DFT results

HSE06 (partly with r2SCAN force constants) + T-matrix and Boltzmann transport predicts that As at the C position (As_C) in 4H-silicon carbide [P6₃mc] (4H, hex. C site, net charge +1, 1E+20 defects/cc, excl. free-carrier scattering, orientation avg.) (remark: the same calculation in r2SCAN missed its lab check on dopants that give free carriers) has a lattice thermal conductivity κ_L at 300 K in the mass-only approximation for defect scattering of 209 W/(m K).